Computed values

formula & symmetry & functional & remark & magnetization M [μB/atom] \\
\hline
RhBr$_{3}$ (rhodium tribromide) & C2/m & r²SCAN+rVV10 & - & 0.00 \\
ordered Hf$_{0.5}$Ti$_{1.5}$As & I4mm & DFT-r2SCAN & - & 0.00 \\
rock-salt SnP & Fm-3m & DFT-PBEsol & - & 0.00 \\
CaPtN & Pmmm & r²SCAN+rVV10 & - & 0.00 \\
Li3HS & Pm-3m & DFT-r2SCAN & - & 0.00 \\
Ta$_{2}$Nb & P$\bar{3}$m1 & DFT-r2SCAN & - & 0.00 \\
ScICl4 & C2/c & r²SCAN+rVV10 & - & 0.00 \\
Ga2GeSe4 & R-3m & r²SCAN+D4 & - & 0.00 \\
LiBaVO$_{4}$ & I$\bar{4}$ & DFT-r2SCAN & - & 0.00 \\
NaBaPt$_{2}$P$_{2}$ & P$\bar{6}$m2 & DFT-PBEsol & - & 0.00 \\
SrTiSiO$_{5}$ & C2/c & DFT-r2SCAN & - & 0.00 \\
Li$_{2}$CaZn$_{2}$As$_{2}$ & R$\bar{3}$m & DFT-r2SCAN & - & 0.00 \\
Na2PdP2 & P4/mbm & r²SCAN+rVV10 & - & 0.00 \\
EuAl$_{2}$O(BO$_{3}$)$_{2}$ & R32 & DFT-r2SCAN & the magnetic order is undecided & 0.58 \\
KNaMg$_{2}$H$_{6}$ & Pmma & DFT-PBEsol & - & 0.00 \\
calcite-type scandium orthoborate & R$\bar{3}$c & r²SCAN+rVV10 & - & 0.00 \\
LaH$_{2}$S$_{2}$Cl & P2$_{1}$/m & DFT-r2SCAN & - & 0.00 \\
SrIn2 & P63/mmc & DFT-r2SCAN & - & 0.00 \\
Tl3PO4 & P63 & DFT-HSE06 & - & 0.00 \\
Sr$_{2}$CuSe & P3m1 & DFT-r2SCAN & - & 0.00 \\
zincblende iridium mononitride & - & DFT-r2SCAN & - & 0.00 \\
Ni$_{2}$AlSi & P4/mmm & DFT-r2SCAN & - & 0.00 \\
InRhF6 & R-3 & r²SCAN+rVV10 & - & 0.00 \\
TlNbTe$_{2}$ & P$\bar{6}$m2 & optB88-vdW & - & 0.00 \\
AgAu$_{3}$O$_{6}$ & P1 & DFT-r2SCAN & - & 0.00 \\
CuSe & P4/nmm & DFT-r2SCAN & - & 0.00 \\
Sb2O2(CO3) & Pc & DFT-r2SCAN & - & 0.00 \\
LaOs2SiP & I4mm & optB86b-vdW & - & 0.00 \\
YTeSe & P4/nmm & DFT-r2SCAN & - & 0.00 \\
NaZnVO$_{4}$ & I$\bar{4}$ & DFT-r2SCAN & - & 0.00 \\
Nb$_{3}$V$_{4}$Pd & Im$\bar{3}$m & DFT (LDA) & - & 0.00 \\
ThCoBN & P4/nmm & DFT-r2SCAN & - & 0.00 \\